DFT results

[r2SCAN meta-GGA] hydrogen interstitial (H_i) in a-In-Sn-Zn-O with In:Sn:Zn = 4:1:1, -1 charge state, H–Zn and H–In bond lengths 1.64 and 1.95 Å, shortest H···O distance 2.68 Å (remark: a learned potential made the glass; this method's wavenumbers just missed their lab check): highest hydrogen mode frequency, harmonic = 1637 cm⁻¹, Bader net charge on hydrogen = -0.47 e
[r2SCAN meta-GGA] interstitial hydrogen in amorphous SnO2, total charge -1, r(Sn–H) = 1.72 Å, r(H···O) = 2.60 Å to the nearest O (remark: a learned potential made the glass; this method's wavenumbers just missed their lab check): highest hydrogen mode frequency, harmonic = 1870 cm⁻¹, Bader net charge on hydrogen = -0.34 e